Computed values

compound & symmetry & case & method & result \\
\hline
wurtzite MgTe & P63mc & -2% uniaxial strain along [11-20] & BLYP & energy relative to the unstrained structure 1.793 meV atom⁻¹; uniaxial stress σ (positive in tension) -0.803 GPa \\
RbK5P2 & P3m1 & under biaxial strain of +1.5% in the (0001) plane, other dimensions fixed & Hartree-Fock & energy relative to the unstrained structure 1.967 meV atom⁻¹; average in-plane stress (tensile positive) 0.510 GPa \\
Sn$_{3}$S$_{2}$Se$_{4}$ & Cm, no. 8 & under biaxial strain of +0.5% in the (001) plane & rVV10 & energy relative to the unstrained structure 0.264 meV atom⁻¹; average in-plane stress (tensile positive) 0.326 GPa \\
Ba$_{3}$Sc$_{4}$O$_{9}$ & R$\bar{3}$, no. 148 & +4.5% biaxial strain parallel to (11$\bar{2}$0), zero out-of-plane strain & PBEsol & energy relative to the unstrained structure 50.72 meV atom⁻¹; average in-plane stress (tensile positive) 11.53 GPa \\